GaP/Al0.75Ga0.25P on GaP(110) | HSE06 + SOC | conduction band step from GaP to Al0.75Ga0.25P -0.452 eV | valence band step from Al0.75Ga0.25P to GaP 0.429 eV | computed energy gap of GaP 2.218 eV | computed energy gap of Al0.75Ga0.25P 2.196 eV
junction between La0.5Bi0.5GaO3 and Na0.5Ag0.5Ta0.25Nb0.75O3 on SrTiO3(001) | a dielectric-dependent hybrid + SOC (remark: this method failed a lab check: barrier for electrons) | conduction band step from La0.5Bi0.5GaO3 to Na0.5Ag0.5Ta0.25Nb0.75O3 -1.247 eV
junction between CdS0.3125Se0.6875 and Al0.875Ga0.125Sb on Al0.875Ga0.125Sb(110) | HSE06 + SOC (remark: this method failed a lab check: barrier for electrons) | conduction band step from CdS0.3125Se0.6875 to Al0.875Ga0.125Sb 1.344 eV
Zn0.125Mg0.875Se0.5625Te0.4375/CdSe on ZnTe(110) | HSE06 + SOC | conduction band step from Zn0.125Mg0.875Se0.5625Te0.4375 to CdSe -1.244 eV | valence band step from CdSe to Zn0.125Mg0.875Se0.5625Te0.4375 -0.104 eV | computed energy gap of Zn0.125Mg0.875Se0.5625Te0.4375 2.729 eV | computed energy gap of CdSe 1.382 eV
junction between GaAs and AlAs on AlAs0.8125P0.1875(001) | HSE06 + SOC | conduction band step from GaAs to AlAs 0.018 eV | valence band step from AlAs to GaAs 0.593 eV | computed energy gap of GaAs 1.324 eV | computed energy gap of AlAs 1.936 eV [experimental value: the interface of GaAs with AlAs: conduction band offset = 0.29 eV (AlAs's edge is the higher, 300 K), valence band offset = 0.5 eV (in size, film, approximate value, MBE grown)]
junction between AlAs0.0625Sb0.9375 and GaSb on AlAs0.0625Sb0.9375(001) | HSE06 + SOC | conduction band step from AlAs0.0625Sb0.9375 to GaSb -0.464 eV | valence band step from GaSb to AlAs0.0625Sb0.9375 -0.518 eV | computed energy gap of AlAs0.0625Sb0.9375 1.524 eV | computed energy gap of GaSb 0.542 eV
junction between AlAs0.8125P0.1875 and In0.625Ga0.375P on GaAs(001) | HSE06 + SOC | conduction band step from AlAs0.8125P0.1875 to In0.625Ga0.375P -0.030 eV | valence band step from In0.625Ga0.375P to AlAs0.8125P0.1875 -0.184 eV | computed energy gap of AlAs0.8125P0.1875 1.959 eV | computed energy gap of In0.625Ga0.375P 1.745 eV
junction between MgSe0.6875Te0.3125 and MgS0.375Te0.625 on MgSe0.6875Te0.3125(001) | HSE06 + SOC | conduction band step from MgSe0.6875Te0.3125 to MgS0.375Te0.625 0.169 eV | valence band step from MgS0.375Te0.625 to MgSe0.6875Te0.3125 -0.276 eV | computed energy gap of MgSe0.6875Te0.3125 2.861 eV | computed energy gap of MgS0.375Te0.625 2.754 eV
junction between BiScO3 and SrHf0.5Sn0.5O3 on BiScO3(001) | a dielectric-dependent hybrid + SOC (remark: this method failed a lab check: barrier for electrons) | conduction band step from BiScO3 to SrHf0.5Sn0.5O3 1.973 eV
junction between PbHfO3 and La0.5Bi0.5Al0.25Lu0.75O3 on PbHfO3(001) | a dielectric-dependent hybrid + SOC (remark: this method failed a lab check: barrier for electrons) | conduction band step from PbHfO3 to La0.5Bi0.5Al0.25Lu0.75O3 0.645 eV
junction between Al0.25Ga0.75As0.5625Sb0.4375 and In0.375Ga0.625As on InP(001) | HSE06 + SOC | conduction band step from Al0.25Ga0.75As0.5625Sb0.4375 to In0.375Ga0.625As -0.611 eV | valence band step from In0.375Ga0.625As to Al0.25Ga0.75As0.5625Sb0.4375 0.199 eV | computed energy gap of Al0.25Ga0.75As0.5625Sb0.4375 1.015 eV | computed energy gap of In0.375Ga0.625As 0.602 eV
junction between AlN and Al0.0625Ga0.9375N on AlN(0001) | HSE06 + SOC | conduction band step from AlN to Al0.0625Ga0.9375N -1.347 eV | computed energy gap of AlN 5.636 eV | computed energy gap of Al0.0625Ga0.9375N 3.453 eV
junction between Hg0.5Cd0.3125Mg0.1875Se and GaSb on GaSb(110) | HSE06 + SOC (remark: this method failed a lab check: barrier for electrons) | conduction band step from Hg0.5Cd0.3125Mg0.1875Se to GaSb 0.848 eV
Cd0.5Mg0.5Te/MgTe on Cd0.125Mg0.875Te(001) | HSE06 + SOC | conduction band step from Cd0.5Mg0.5Te to MgTe 0.542 eV | valence band step from MgTe to Cd0.5Mg0.5Te 0.367 eV | computed energy gap of Cd0.5Mg0.5Te 2.085 eV | computed energy gap of MgTe 2.995 eV
junction between Zn0.4375Cd0.5625Se and In0.5625Al0.4375As0.125P0.4375Sb0.4375 on InP(110) | HSE06 + SOC (remark: this method failed a lab check: barrier for electrons) | conduction band step from Zn0.4375Cd0.5625Se to In0.5625Al0.4375As0.125P0.4375Sb0.4375 0.727 eV
junction between In0.1875Ga0.8125P and GaAs0.5625P0.4375 on GaP(001) | HSE06 + SOC | conduction band step from In0.1875Ga0.8125P to GaAs0.5625P0.4375 0.038 eV | valence band step from GaAs0.5625P0.4375 to In0.1875Ga0.8125P -0.349 eV | computed energy gap of In0.1875Ga0.8125P 2.075 eV | computed energy gap of GaAs0.5625P0.4375 1.764 eV
junction between MgS and Zn0.75Mg0.25Se on GaAs(110) | HSE06 + SOC | conduction band step from MgS to Zn0.75Mg0.25Se -0.515 eV | valence band step from Zn0.75Mg0.25Se to MgS -1.467 eV | computed energy gap of MgS 4.532 eV | computed energy gap of Zn0.75Mg0.25Se 2.550 eV
GaN/Al0.3125Ga0.6875N on GaN(10−10) | HSE06 + SOC | conduction band step from GaN to Al0.3125Ga0.6875N 0.292 eV | computed energy gap of GaN 3.222 eV | computed energy gap of Al0.3125Ga0.6875N 3.695 eV
junction between In0.0625Al0.5625Ga0.375Sb and CdS0.75Te0.25 on Zn0.9375Mg0.0625Te(110) | HSE06 + SOC (remark: this method failed a lab check: barrier for electrons) | conduction band step from In0.0625Al0.5625Ga0.375Sb to CdS0.75Te0.25 -1.107 eV
junction between In0.8125Ga0.1875As and AlAs0.3125Sb0.6875 on InAs(001) | HSE06 + SOC | conduction band step from In0.8125Ga0.1875As to AlAs0.3125Sb0.6875 1.170 eV | valence band step from AlAs0.3125Sb0.6875 to In0.8125Ga0.1875As -0.031 eV | computed energy gap of In0.8125Ga0.1875As 0.262 eV | computed energy gap of AlAs0.3125Sb0.6875 1.401 eV
junction between Hg0.4375Cd0.5625S0.6875Se0.3125 and InAs on InAs(110) | HSE06 + SOC (remark: this method failed a lab check: barrier for electrons) | conduction band step from Hg0.4375Cd0.5625S0.6875Se0.3125 to InAs 0.058 eV
junction between GaAs0.25P0.75 and GaP on GaP(001) | HSE06 + SOC | conduction band step from GaAs0.25P0.75 to GaP 0.015 eV | valence band step from GaP to GaAs0.25P0.75 0.216 eV | computed energy gap of GaAs0.25P0.75 1.987 eV | computed energy gap of GaP 2.218 eV
junction between β-Al0.5In0.5GaO3 and β-Ga2O3 on β-Ga2O3(010) | a dielectric-dependent hybrid + SOC | conduction band step from β-Al0.5In0.5GaO3 to β-Ga2O3 0.108 eV | computed energy gap of β-Al0.5In0.5GaO3 4.691 eV | computed energy gap of β-Ga2O3 5.041 eV
junction between GaAs0.0625P0.9375 and GaAs0.25P0.75 on Al0.25Ga0.75P(001) | HSE06 + SOC | conduction band step from GaAs0.0625P0.9375 to GaAs0.25P0.75 -0.008 eV | valence band step from GaAs0.25P0.75 to GaAs0.0625P0.9375 -0.159 eV | computed energy gap of GaAs0.0625P0.9375 2.169 eV | computed energy gap of GaAs0.25P0.75 2.001 eV